| Crystal | Symmetry | Case | Method | Remark | ΔH_f [eV per atom] | experiment |
|---|---|---|---|---|---|---|
| Al7InN8 | Cmmm | - | PET-MAD-S 1.6 (machine-learned potential) | - | -1.21 | - |
| SnGeSiN4 | Pm | - | DFT (PBE) | doubtful | -0.20 | - |
| ScLuY₂O₆ | P3m1, No. 156 | ordered, space group P3m1, 10% unlike pairs | DFT (PBE) | - | -3.51 | - |
| Nb3Mo3C2N4 | P-3m1 | - | PET-MAD-S 1.6 (machine-learned potential) | - | -0.50 | - |
| MnSi | P6₃/mmc, No. 194 | NiAs-type before relaxation | r2SCAN meta-GGA | doubtful: it includes the strain energy of another functional's geometry | -0.12 | MnSi (P213): formation enthalpy = -14.48 kcal/mol (298 K) |
| Al₆Co | I4/mmm, No. 139 | - | PET-OMat-S (machine-learned potential) | - | -0.16 | - |
| SnCoSb₂ | R3m, No. 160 | - | PET-OMat-S (machine-learned potential) | - | 0.22 | - |
| LiInSi2O6 | Pmm2 | - | DFT (PBE) | doubtful: it includes the strain energy of another functional's geometry | -2.11 | - |
| ZrWC | Pm | - | DFT (PBEsol) | - | 0.00 | - |
| NbTaTiLaO₈ | P2, No. 3 | - | DFT (PBEsol) | - | -3.03 | - |
| W2SiGe3 | Amm2 | - | RPBE | - | 0.08 | - |
| HfLi₇O₆ | R3, No. 146 | - | DFT (PBEsol) | - | -2.16 | - |